Simulation summary

With hybrid DFT (HSE06), we obtain for Ca3InSbO7 [I4mm] a formation energy of -2.17 eV/atom.

Calculations on MgPdAl [No. 74] with r²SCAN+rVV10 yield a formation energy of -0.63 eV/atom.